First-principles data

Crystal	Space group	System	Method	Remark	Result
4H-silicon carbide	-	complex formed by an interstitial H atom and a substitutional Mg impurity at the Si site, quasi-cubic Si site, spin moment 1 μB in charge state 0 and 0 μB in charge state -1	HSE06	such values missed their lab check	E_rel (q = 0, from the q = -1 geometry) 0.29 eV; Huang–Rhys factor S for relaxation in charge state 0 from the geometry of charge state -1 4.3; effective harmonic phonon energy of the q = 0 potential energy curve in the 0/-1 configuration coordinate diagram 56 meV; E_rel (q = -1, from the q = 0 geometry) 0.36 eV; Huang–Rhys factor S for relaxation in charge state -1 from the geometry of charge state 0 5.1; effective harmonic phonon energy of the q = -1 potential energy curve in the 0/-1 configuration coordinate diagram 64 meV
zinc-blende GaAs	F-43m	Be on Ga's site next to a vacancy of As, net spin 1 μB at charge +1 and 0 μB at charge 0, in a metastable form at charge +1 and 0	DD-r2SCAN	one charge is never the lowest (negative U); from an extrapolated curve; such values missed their lab check	E_rel (q = +1, from the q = 0 geometry) 0.68 eV
wurtzite gallium nitride	P63mc, #186	complex formed by an interstitial F atom and a substitutional P impurity at the N site, μ_tot(q = +2) = 1 μB, μ_tot(q = +1) = 0 μB, q = +1 in a metastable atomic configuration	r2SCAN	it has rearranged away from the named sites; one charge is never the lowest (negative U); such values missed their lab check	E_rel (q = +2, from the q = +1 geometry) 0.75 eV; Huang–Rhys factor S for relaxation in charge state +2 from the geometry of charge state +1 26; effective harmonic phonon energy of the q = +2 potential energy curve in the +2/+1 configuration coordinate diagram 24 meV; E_rel (q = +1, from the q = +2 geometry) 0.61 eV; Huang–Rhys factor S for relaxation in charge state +1 from the geometry of charge state +2 21; effective harmonic phonon energy of the q = +1 potential energy curve in the +2/+1 configuration coordinate diagram 25 meV
monoclinic hafnium oxide	-	complex formed by an interstitial H atom and a substitutional S impurity at the O site, on O bonded to 3 Hf at 2.08 Å on average, magnetization 1 μB per cell at charge 0 and 0 μB per cell at charge -1	HSE06	one charge is never the lowest (negative U); such values missed their lab check	E_rel (q = 0, from the q = -1 geometry) 1.49 eV; Huang–Rhys factor S for relaxation in charge state 0 from the geometry of charge state -1 50; effective harmonic phonon energy of the q = 0 potential energy curve in the 0/-1 configuration coordinate diagram 26 meV; E_rel (q = -1, from the q = 0 geometry) 1.94 eV; Huang–Rhys factor S for relaxation in charge state -1 from the geometry of charge state 0 61; effective harmonic phonon energy of the q = -1 potential energy curve in the 0/-1 configuration coordinate diagram 29 meV
alpha-quartz SiO2	P3221	Al on Si's site next to Zr on Si's site, net spin 2 μB at charge +1 and 1 μB at charge 0, in a metastable form at charge 0	HISS	it has rearranged away from the named sites; the same atoms are lower as another defect; such values missed their lab check	E_rel (q = 0, from the q = +1 geometry) 2.64 eV
beta-gallium oxide	C2/m, #12	substitutional P impurity at the O site, on O bonded to 4 Ga at 2.01 Å on average, magnetization 0 μB per cell at charge +5 and 1 μB per cell at charge +4	HSE06	it has rearranged away from the named sites; the same atoms are lower as another defect; one charge is never the lowest (negative U); an unsure charge correction; from an extrapolated curve; such values missed their lab check	E_rel (q = +4, from the q = +5 geometry) 1.81 eV; Huang–Rhys factor S for relaxation in charge state +4 from the geometry of charge state +5 48
cubic yttrium oxide	-	substitutional Ge impurity at the Y site, 6-fold O-coordinated Y site, mean distance 2.28 Å, total magnetic moment 0 μB for q = -1 and 1 μB for q = -2, metastable configuration for q = -1	r2SCAN	such values missed their lab check	E_rel (q = -1, from the q = -2 geometry) 1.46 eV
wurtzite AlN	P63mc	Si on Al's site next to a vacancy of Al, net spin 2 μB at charge 0 and 1 μB at charge -1	HISS	such values missed their lab check	E_rel (q = 0, from the q = -1 geometry) 0.88 eV; Huang–Rhys factor S for relaxation in charge state 0 from the geometry of charge state -1 13; effective harmonic phonon energy of the q = 0 potential energy curve in the 0/-1 configuration coordinate diagram 60 meV; E_rel (q = -1, from the q = 0 geometry) 0.91 eV; Huang–Rhys factor S for relaxation in charge state -1 from the geometry of charge state 0 13; effective harmonic phonon energy of the q = -1 potential energy curve in the 0/-1 configuration coordinate diagram 64 meV
bixbyite In2O3	Ia-3	Ga on In's site next to a vacancy of In, on the In site with 6 O neighbours at a mean 2.19 Å and the In site with 6 O neighbours at a mean 2.19 Å, net spin 1 μB at charge -2 and 0 μB at charge -3, in a metastable form at charge -3	r2SCAN	one charge is never the lowest (negative U); such values missed their lab check	E_rel (q = -2, from the q = -3 geometry) 0.56 eV; Huang–Rhys factor S for relaxation in charge state -2 from the geometry of charge state -3 16; effective harmonic phonon energy of the q = -2 potential energy curve in the -2/-3 configuration coordinate diagram 26 meV; E_rel (q = -3, from the q = -2 geometry) 1.08 eV; Huang–Rhys factor S for relaxation in charge state -3 from the geometry of charge state -2 30; effective harmonic phonon energy of the q = -3 potential energy curve in the -2/-3 configuration coordinate diagram 32 meV
cubic aluminum arsenide	-	interstitial H atom, M_tot = 0 μ_B at q = +1, M_tot = 1 μ_B at q = 0	r2SCAN	a lower electronic state was found; one charge is never the lowest (negative U); such values missed their lab check	E_rel (q = +1, from the q = 0 geometry) 1.58 eV
rhombohedral lanthanum aluminate	-	interstitial H atom, M_tot = 1 μ_B at q = 0, M_tot = 0 μ_B at q = -1	r2SCAN	one charge is never the lowest (negative U); such values missed their lab check	E_rel (q = 0, from the q = -1 geometry) 1.28 eV; E_rel (q = -1, from the q = 0 geometry) 1.98 eV
cubic gallium antimonide	-	substitutional Cu impurity at the Ga site, M_tot = 1 μ_B at q = -1, M_tot = 0 μ_B at q = -2	DD-r2SCAN	depends on the cell's size; such values missed their lab check	E_rel (q = -1, from the q = -2 geometry) 0.03 eV; Huang–Rhys factor S for relaxation in charge state -1 from the geometry of charge state -2 2.4; effective harmonic phonon energy of the q = -1 potential energy curve in the -1/-2 configuration coordinate diagram 11 meV; E_rel (q = -2, from the q = -1 geometry) 0.03 eV; Huang–Rhys factor S for relaxation in charge state -2 from the geometry of charge state -1 2.5; effective harmonic phonon energy of the q = -2 potential energy curve in the -1/-2 configuration coordinate diagram 12 meV
ordered Hf0.5Zr0.5O2	Pc, #7	substitutional F impurity at the O site, O site, CN = 1 Hf + 2 Zr, ⟨d⟩ = 2.11 Å, M = 0 μB (q = +1) and 1 μB (q = 0), metastable geometry for q = +1	DD-r2SCAN	from an extrapolated curve; such values missed their lab check	E_rel (q = 0, from the q = +1 geometry) 0.87 eV; Huang–Rhys factor S for relaxation in charge state 0 from the geometry of charge state +1 19
cubic scandium oxide	Ia-3, #206	substitutional N impurity at the O site, M_tot = 1 μ_B at q = +2, M_tot = 0 μ_B at q = +1	HSE06	such values missed their lab check	E_rel (q = +2, from the q = +1 geometry) 1.35 eV; Huang–Rhys factor S for relaxation in charge state +2 from the geometry of charge state +1 22; effective harmonic phonon energy of the q = +2 potential energy curve in the +2/+1 configuration coordinate diagram 58 meV; E_rel (q = +1, from the q = +2 geometry) 1.32 eV; Huang–Rhys factor S for relaxation in charge state +1 from the geometry of charge state +2 23; effective harmonic phonon energy of the q = +1 potential energy curve in the +2/+1 configuration coordinate diagram 53 meV
beta-silicon nitride	-	complex formed by an interstitial H atom and a Si vacancy defect, μ_tot(q = +1) = 0 μB, μ_tot(q = 0) = 1 μB, q = 0 in a metastable atomic configuration	HSE06	the same atoms are lower as another defect; such values missed their lab check	E_rel (q = +1, from the q = 0 geometry) 1.42 eV; Huang–Rhys factor S for relaxation in charge state +1 from the geometry of charge state 0 22; effective harmonic phonon energy of the q = +1 potential energy curve in the +1/0 configuration coordinate diagram 61 meV; E_rel (q = 0, from the q = +1 geometry) 1.29 eV; Huang–Rhys factor S for relaxation in charge state 0 from the geometry of charge state +1 18; effective harmonic phonon energy of the q = 0 potential energy curve in the +1/0 configuration coordinate diagram 66 meV
zircon-type hafnium silicate	-	substitutional N impurity at the O site, μ_tot(q = +2) = 1 μB, μ_tot(q = +1) = 0 μB, q = +1 in a metastable atomic configuration	r2SCAN	one charge is never the lowest (negative U); the same atoms are lower as another defect; from an extrapolated curve; such values missed their lab check	E_rel (q = +2, from the q = +1 geometry) 1.09 eV; Huang–Rhys factor S for relaxation in charge state +2 from the geometry of charge state +1 23